DFT results

r2SCAN run on Hf2TiC3 (P-3m1, trigonal) finished: density = 10.40 g/cm³, energy above competing phases = 41 meV/atom, cohesive energy = 7.75 eV/atom, states at Fermi level = 0.12 per eV per atom
PBEsol run on Ni2Ir2Pt (I4/mmm, tetragonal) finished: density = 18.02 g/cm³, states at Fermi level = 1.41 per eV per atom
r2SCAN run on Sr2Ir2O7 (Fd-3m) finished: density = 7.86 g/cm³, energy above competing phases = 70 meV/atom, cohesive energy = 5.13 eV/atom, states at Fermi level = 0.55 per eV per atom
r2SCAN run on CaAg5 (P6/mmm) finished: density = 7.72 g/cm³, energy above competing phases = 9 meV/atom, cohesive energy = 2.89 eV/atom, states at Fermi level = 0.35 per eV per atom
r2SCAN run on α-CsSb (P212121) finished: density = 4.38 g/cm³, energy above competing phases = -38 meV/atom, cohesive energy = 2.23 eV/atom; vs measured: density = 4.58 g/cm³ (X-ray)
r2SCAN run on Mn2FeAg2 (P4/nmm, tetragonal) finished: density = 8.38 g/cm³, energy above competing phases = 90 meV/atom, cohesive energy = 3.30 eV/atom, states at Fermi level = 0.47 per eV per atom
r2SCAN run on ScNbB4 (P6/mmm, hexagonal) finished: density = 5.27 g/cm³, energy above competing phases = 28 meV/atom, cohesive energy = 6.81 eV/atom, states at Fermi level = 0.15 per eV per atom
r2SCAN+rVV10 run on Cd2Sn5O9Te2 (P1, triclinic) finished: density = 6.18 g/cm³, energy above competing phases = 27 meV/atom, cohesive energy = 4.37 eV/atom
r2SCAN run on YZr3MoTc7 (P3m1, trigonal) finished: density = 9.05 g/cm³, energy above competing phases = 21 meV/atom, cohesive energy = 6.16 eV/atom, states at Fermi level = 0.97 per eV per atom
r2SCAN run on ScSbO4 (P2/c) finished: density = 5.48 g/cm³, energy above competing phases = -87 meV/atom, cohesive energy = 5.55 eV/atom
r2SCAN run on CsMg6Al5Te14 (P1, triclinic) finished: density = 4.09 g/cm³, energy above competing phases = -2 meV/atom, cohesive energy = 3.21 eV/atom
r2SCAN run on Ge31Si (P3m1) finished: density = 5.20 g/cm³, energy above competing phases = 4 meV/atom, cohesive energy = 3.90 eV/atom